Computed values

the reaction CH2NH* → CHNH* + H* on Al-terminated D023-ZrAl3(110) | rev-vdW-DF2 (remark: not checked against measurements) | reaction energy (each species adsorbed separately) 0.04 eV
CH3CNCH(CH2)CH2(a) → CH2CH(CH2)N(a) + CH3C(a) at the Al-terminated NiAl(100) surface | RPBE//rev-vdW-DF2 (remark: not checked against measurements) | reaction energy (each species adsorbed separately) -0.76 eV
reaction CH3* → CH2* + H* on Ru/Si-terminated CsCl-type RuSi(110) precovered with 8.2 CH3 per nm², in-plane cell area 0.97 nm² | r²SCAN+rVV10//rev-vdW-DF2 (remark: not checked against measurements; the surface itself rearranges; the layer rearranges into a higher form than its reference, and a lower one may exist) | reaction energy (each species adsorbed separately) -0.02 eV
CH3Br* dissociation into CH3* + Br* on ScSi(010) (Sc/Si termination, c < a < b setting) | r²SCAN+rVV10//rev-vdW-DF2 (remark: not checked against measurements) | reaction energy (each species adsorbed separately) -2.83 eV